Calculated properties

According to transition-state theory on r2SCAN+rVV10 (no better than guessing on published processes), the initial uptake of bis(cyclopentadienyl)nickel with no inhibitor on TiN(100) (bare) vs. a-Si3N4 (NH2: 4.3 nm⁻², NH: 4.3 nm⁻²) (precursor pressure at the surface 10 Pa) (remark: this method missed its lab check on sticking probabilities; first steps on ideal surfaces, not a film's selectivity; one patch of a glass that a learned potential made; the slab has a lower form; this approach missed its lab check on selectivity; uptake on Si3N4 may be too low; uptake on TiN(100) may be too high) has a log10 of the uptake rate on TiN(100) over that on Si3N4 (150 °C) of 15.1, a log10 of the uptake rate on TiN(100) over that on Si3N4 (250 °C) of 13.4 and a log10 of the uptake rate on TiN(100) over that on Si3N4 (350 °C) of 12.3.